When Y$_3$CmS$_6$ (No. 11) is calculated with r2SCAN, the electron effective mass along [010] is 0.44 m_e, the electron effective mass at 9° from c* is 1.1 m_e and the electron effective mass at 9° from the a axis is 2.0 m_e. We ran r2SCAN on AgTaO3 (R3c) and found that its m$_e$* in the ab plane is 0.53 m_e and its c-axis electron effective mass is 0.48 m_e.